Simulation summary

Formula	Symmetry	Method	Remark	Result
HfMgO₆Sc₂	R3	r2SCAN meta-GGA	doubtful: two programs disagree under PBEsol	directional harmonic mean hole mass ⟨1/m_h*⟩⁻¹ 5.621 m0
BrCl₅MnRb₂	I4mm	DFT (PBEsol)	doubtful	directional harmonic mean hole mass ⟨1/m_h*⟩⁻¹ 1.187 m0
AlBaGaO₄	Cc	DFT (PBEsol)	-	directional harmonic mean hole mass ⟨1/m_h*⟩⁻¹ 1.612 m0; G_H 37.04 GPa; VRH Young's modulus 96.80 GPa; ω_max(Γ) of the simulation cell 864.1 cm^-1; energy of mixing ΔE_mix (reference states: BaAl₂O₄ and BaGa₂O₄, both in space group Ama2) 4.543 meV per atom; Poisson's ratio (Voigt–Reuss–Hill average) 0.307
Ge₃Si₇	R3m	r2SCAN-L	-	directional harmonic mean hole mass ⟨1/m_h*⟩⁻¹ 0.197 m0
LuTaO4	I41/a	DFT (PBEsol)	-	directional harmonic mean hole mass ⟨1/m_h*⟩⁻¹ 1.870 m0; relative total energy (C2/c phase taken as zero) 13.82 meV per atom
Al₅AsP₄	I-4m2	DFT-LDA	-	directional harmonic mean hole mass ⟨1/m_h*⟩⁻¹ 0.341 m0
In₂S₄Te	C2/m	r2SCAN+D3(BJ)	-	directional harmonic mean hole mass ⟨1/m_h*⟩⁻¹ 0.722 m0
GaNaSe₂	P-3m1	r2SCAN meta-GGA	-	directional harmonic mean hole mass ⟨1/m_h*⟩⁻¹ 0.467 m0
Be₂Cd₃Se₅	R3m	rev-vdW-DF2	-	directional harmonic mean hole mass ⟨1/m_h*⟩⁻¹ 0.259 m0
Bi₂Ca₂CsRb	P4mm	BLYP	-	directional harmonic mean hole mass ⟨1/m_h*⟩⁻¹ 2.800 m0; G_H 7.66 GPa; VRH Young's modulus 19.38 GPa; C11 30.63 GPa; C12 3.58 GPa
As₄GeMg₂Si	I-4	DFT-LDA	-	directional harmonic mean hole mass ⟨1/m_h*⟩⁻¹ 0.198 m0
AuRbS₂	P4/mbm	r2SCAN meta-GGA	doubtful	directional harmonic mean hole mass ⟨1/m_h*⟩⁻¹ 0.999 m0
MgSe₂Te₂Zn₃	P3m1	DFT-LDA	-	directional harmonic mean hole mass ⟨1/m_h*⟩⁻¹ 0.242 m0
Mg₂S₃Te₃Zn₄	P3m1	LAK	-	directional harmonic mean hole mass ⟨1/m_h*⟩⁻¹ 0.357 m0
CaMgSe₂	R3m	DFT (PBEsol)	-	directional harmonic mean hole mass ⟨1/m_h*⟩⁻¹ 0.369 m0; G_H 32.38 GPa; VRH Young's modulus 81.60 GPa; relative total energy (R-3m phase taken as zero) 70.48 meV per atom; Poisson's ratio (Voigt–Reuss–Hill average) 0.260
S₂SnZn	C2	DFT (PBEsol)	-	directional harmonic mean hole mass ⟨1/m_h*⟩⁻¹ 0.479 m0; G_H 21.21 GPa; VRH Young's modulus 55.74 GPa; Poisson's ratio (Voigt–Reuss–Hill average) 0.314; v_L (polycrystal) 4.094 km/s
FGaSe	P2₁/m	r2SCAN+D3(BJ)	doubtful	directional harmonic mean hole mass ⟨1/m_h*⟩⁻¹ 2.151 m0
Ca₄F₅H₃	P-43m	r2SCAN meta-GGA	-	directional harmonic mean hole mass ⟨1/m_h*⟩⁻¹ 2.185 m0; G_H 40.67 GPa; VRH Young's modulus 102.6 GPa; ω_max(Γ) of the simulation cell 993.7 cm^-1; energy of mixing ΔE_mix (reference states: CaF₂ and CaH₂, both in space group Fm-3m) 7.030 meV per atom; Poisson's ratio (Voigt–Reuss–Hill average) 0.262
LaAlTa2O8	P2/m	TASK	-	directional harmonic mean hole mass ⟨1/m_h*⟩⁻¹ 2.381 m0
Cd6Te5Se	P31m	DFT (PBEsol)	-	directional harmonic mean hole mass ⟨1/m_h*⟩⁻¹ 0.164 m0; G_H 13.86 GPa; VRH Young's modulus 37.52 GPa; ω_max(Γ) of the simulation cell 175.2 cm^-1; energy of mixing ΔE_mix (reference states: CdSe and CdTe, both in space group P63mc) 4.282 meV per atom; Poisson's ratio (Voigt–Reuss–Hill average) 0.353
Ra2TlTaO6	Fm-3m	HSE06 hybrid DFT	doubtful	directional harmonic mean hole mass ⟨1/m_h*⟩⁻¹ 0.691 m0
Be₂CdHgTe₄	P3m1	AM05	-	directional harmonic mean hole mass ⟨1/m_h*⟩⁻¹ 0.187 m0
MoO₂S₂Tl₂	C2/c	DFT-LDA	-	directional harmonic mean hole mass ⟨1/m_h*⟩⁻¹ 1.114 m0
RbTaN2	R-3m	r2SCAN meta-GGA	-	directional harmonic mean hole mass ⟨1/m_h*⟩⁻¹ 0.357 m0